Simulation summary

tetragonal Li₃AgZn₂Ge₂O₈ (space group P4̄) by r²SCAN → magnetic moment 0.00 μB per atom
monoclinic AgTi₆V₃NS₁₇ (space group Cm) by r²SCAN → density 3.24 g/cm³, energy above competing phases 48 meV/atom, cohesive energy 4.83 eV/atom, states at Fermi level 0.13 per eV per atom
hexagonal Re₅CN (space group P6̄m2) by r²SCAN → volume 11.9 Å³ per atom
rhombohedral ScZnPO (space group R3̄m) by the study of doping limits (r2SCAN, against HSE06's band edges) → p-type doping limit above the valence-band top -0.29 eV, n-type doping limit below the conduction-band bottom 0.64 eV
ThPd5Cd2 (space group I4/mmm) by r²SCAN → magnetic moment 0.00 μB per atom
orthorhombic AcTa₃O₉ (space group Pnma) by r²SCAN → formation energy -3.32 eV per atom
monoclinic Ta₇Nb₂Au₄C₆ (space group P2/m) by r²SCAN → volume 13.9 Å³ per atom
Cu6HfWTe4Se4 (space group F-43m), (100) surface by r²SCAN (remark: may be polar) → surface energy 0.52 J/m²